Formula & Space group & System & Theory & Remark & Ir-rich activation energy for diffusion via equilibrium vacancies [eV] & Si-rich activation energy for diffusion via equilibrium vacancies [eV] \\
\hline
iridium monosilicide & Pnma, No. 62 & tin diffusion by exchange with a vacancy, Si-site species + V_Si pair, cell setting b < a < c, chemical-potential range cut off by elemental precipitation or spontaneous vacancies, stability against other compounds not imposed & r2SCAN & this method missed its lab check; an upper bound; diffusion in real samples may be far faster & 3.15 & 4.61 \\